| Compound | Case | Functional | Remark | Base-10 logarithm of the per-site net rate in s⁻¹ at 150 °C, assuming no competing reactions | Base-10 logarithm of the per-site net rate in s⁻¹ at 250 °C, assuming no competing reactions | Base-10 logarithm of the per-site net rate in s⁻¹ at 350 °C, assuming no competing reactions |
|---|---|---|---|---|---|---|
| OH-terminated amorphous SiO2 (4.1 OH nm⁻²) | reaction O-H* + HfCl4 → O-HfCl3* + HCl at a full inhibitor layer of (dimethylamino)dimethyl(3,3,3-trifluoropropyl)silane (bound by SiMe2(C2H4CF3)(NMe2) + H* → SiC5H10F3* + C2H7N; 2.1 per nm²), 1.45 nm² supercell, gas pressure 10 Pa | transition-state theory on ωB97M-V//r2SCAN+rVV10 | not checked against measurements; one patch of a glass that a learned potential made; the slab has a lower form; with estimated vibrations | -1.6 | -1.3 | -1.2 |